Computed values

Within HSE06 hybrid DFT, a (10-10)-oriented surface of Zr<sub>6</sub>Al<sub>2</sub>P (P-62m, no. 189) (6.5 Å film) is found to have an E<sub>vac</sub> − E<sub>F</sub> of 3.74 eV.

Mo<sub>4</sub>Se<sub>5</sub>Te<sub>3</sub> (Pm, no. 6) was studied in DD-r2SCANH, where its calculated maximum gap around the Fermi energy equals 1.153 eV and its calculated ε(lowest unoccupied) − ε(highest occupied) equals 1.153 eV.

A (100)-oriented surface of Ba<sub>2</sub>Y<sub>2</sub>Ge<sub>2</sub>O (I4/mmm, no. 139) (11.6 Å film) was studied in HSE06 hybrid DFT, where its E<sub>vac</sub> − E<sub>F</sub> equals 2.85 eV.

Within DFT-LDA, the (100) surface of Zn2InAl2 (I4/mmm) (9.9 Å film) (remark: doubtful: it includes the strain energy of another functional's geometry) is found to have a surface energy of 1.04 J/m².

A neutral Hf vacancy (site 3 of 3) in Hf3Zr2CN4 (R3m) (30-atom cell) was studied in DFT-LDA, where its near-Fermi-level density of states (DOS, window half-width ≈ 0.4 eV) equals 0.219 states/eV per atom.

Within MACE-MPA-0 (machine-learned potential), Rh<sub>8</sub>Ni<sub>6</sub>SnGe (Cmmm, no. 65) is found to have a mean atomic volume of 13.3 Å3/atom.

A (11-20)-oriented surface of CrMo<sub>2</sub>CN<sub>2</sub> (P-6m2, no. 187) (4.2 Å film) was studied in HSE06 hybrid DFT, where its near-Fermi-level density of states (DOS, window half-width ≈ 0.2 eV) equals 0.438 states/eV per atom.

Within HSE12s, the (110) surface of Ni8P (I4/mmm) (10.3 Å film) (remark: doubtful) is found to have an E<sub>vac</sub> − E<sub>F</sub> of 4.29 eV.

Within rev-vdW-DF2, a (010) film of La<sub>3</sub>Bi<sub>7</sub> (about 13 Å thick, with As for the outermost Bi) is found to have a near-Fermi-level density of states (DOS, window half-width ≈ 0.2 eV) of 0.523 states/eV per atom.

Within GGA-PBEsol, a sheet of SrCdAsI (R-3m) (1 layer) (remark: doubtful: it includes the strain energy of another functional's geometry) is found to have a heat of formation of -1.08 eV/atom.

Within GGA-PBEsol, S substituting for O (site 2 of 2) in KSrNb2O6 (Cmmm) (1 in 18) is found to have a substitution energy of 4.16 eV.

The (100) surface of Sr2ZnPAs (Cmc21) (6.3 Å film) was studied in HISS (remark: doubtful: it includes the strain energy of another functional's geometry), where its surface energy equals 0.99 J/m².